DFT results

Pd deposited on Pd(100) at 710 K at a rate of 100 ML/s
functional: PBE hop and exchange barriers with kinetic Monte Carlo
fraction of atoms incorporated into the seed layer by exchange: 0.0 %